| Formula | Functional | Remark | Result |
|---|---|---|---|
| amorphous Si0.8B0.2OxNy (N/(N+O) = 0.7) | DFT (r2SCAN) | a learned potential made the glass | zero-frequency dielectric constant 7.15 |
| amorphous Al40.5Si27.5Y26Ti6 oxide | DFT (r2SCAN) | a learned potential made the glass | ΔE_f -3.246 eV atom⁻¹ |
| amorphous Sb32Ge6Se62 | r²SCAN with HSE06's shift | a learned potential made the glass | index of refraction (n) for 1550 nm light 3.017 |
| amorphous Si0.94Al0.06OxNy (N/(N+O) = 0.13) | r²SCAN with HSE06's shift | a learned potential made the glass | theoretical Tauc-plot optical bandgap 5.89 eV; index of refraction (n) for 633 nm light 1.544 |
| amorphous Si0.92Ge0.08O2 | r²SCAN+rVV10 | a learned potential made the glass | mass density 2.351 g/cc; elastic modulus (E) 72.2 GPa; mean cationic coordination number ⟨CN⟩ 4.01; mean bond length 1.631 Å; energy of formation -2.86 eV atom⁻¹ |
| amorphous Zr0.7La0.3O1.85 | r²SCAN+rVV10 | a learned potential made the glass | mass density 5.738 g/cc; elastic modulus (E) 117 GPa; mean cationic coordination number ⟨CN⟩ 6.61; mean bond length 2.246 Å; energy of formation -3.71 eV atom⁻¹ |
| amorphous Ta0.54La0.3Nb0.16O2.2 | DFT (r2SCAN) | a learned potential made the glass | zero-frequency dielectric constant 21.5 |
| amorphous Sb17Ge6Se77 | r²SCAN with HSE06's shift | a learned potential made the glass; this method failed a lab check: Tauc gap, between like materials | theoretical Tauc-plot optical bandgap 1.40 eV |
| Ni0.5W0.2B0.3 glass | DFT (r2SCAN) | a learned potential made the glass | mass density 11.28 g/cc; average atomic coordination 11.6; mean bond length 2.416 Å; energy of formation -0.0674 eV atom⁻¹ |
| a-(SiO2)0.693(Al2O3)0.131(P2O5)0.131(B2O3)0.046 | r²SCAN with HSE06's shift | a learned potential made the glass | theoretical Tauc-plot optical bandgap 7.20 eV; index of refraction (n) for 633 nm light 1.488 |
| amorphous Si0.79Zr0.21OxNy (N/(N+O) = 0.71) | r²SCAN+rVV10 | a learned potential made the glass | mass density 3.515 g/cc; elastic modulus (E) 171 GPa; mean cationic coordination number ⟨CN⟩ 4.32; mean bond length 1.833 Å; energy of formation -1.68 eV atom⁻¹ |
| amorphous Ge25Se35Te40 | r²SCAN with HSE06's shift | a learned potential made the glass; this method failed a lab check: Tauc gap, between like materials | theoretical Tauc-plot optical bandgap 0.893 eV |